- amorphous-phase WO₃, reaction W-O + H2 → W-H + H-O of one molecule with one W-O bond, at one 1.7 Å bond picked for a low product, with the attacked W bonded to 4 O, and the leaving O to 1 W, with the molecule beside it, before it reacts: r²SCAN+rVV10 (remark: a learned potential made the glass; its cells are open ones, with large voids) net atomic charge on the attacked W (Bader) 2.89 e, q_Bader(leaving O) -0.83 e, Bader charge of the molecule's attacking hydrogen 0.03 e, Bader effective charge of the H atom that undergoes transfer -0.01 e